Simulation summary

| Compound | Space group | System | Functional | Remark | Result |
|---|---|---|---|---|---|
| BN | F-43m, no. 216 | defect pair of a H interstitial defect and a N-site vacancy (H<sub>i</sub>–V<sub>N</sub>), in its lowest form at each charge | HSE06 | not checked against measurements | lowest principal value of the elastic dipole (positive if it expands the crystal) (charge +1, Fermi level at the valence band top) 1.7 eV; middle principal value of the elastic dipole (positive if it expands the crystal) (charge +1, Fermi level at the valence band top) 1.7 eV; highest principal value of the elastic dipole (positive if it expands the crystal) (charge +1, Fermi level at the valence band top) 13.1 eV |
| sapphire (Al<sub>2</sub>O<sub>3</sub>) | - | Be interstitial defect (Be<sub>i</sub>), in the lowest form on its migration path | r²SCAN | not checked against measurements | lowest principal value of the elastic dipole (positive if it expands the crystal) (charge +2, Fermi level at the valence band top) -3.6 eV; middle principal value of the elastic dipole (positive if it expands the crystal) (charge +2, Fermi level at the valence band top) -3.6 eV; highest principal value of the elastic dipole (positive if it expands the crystal) (charge +2, Fermi level at the valence band top) 29.4 eV |